HSE06 hybrid DFT run on Cs₃Dy₂PmTe₆ (#12) (remark: 4f levels left out) finished: calculated least direct gap = 2.49 eV, calculated band gap with spin-orbit coupling = 1.58 eV, calculated least direct gap with spin-orbit coupling = 2.36 eV
HSE06 hybrid DFT run on Cl₆K₃Pm (#14) (remark: 4f levels left out) finished: calculated least direct gap = 6.70 eV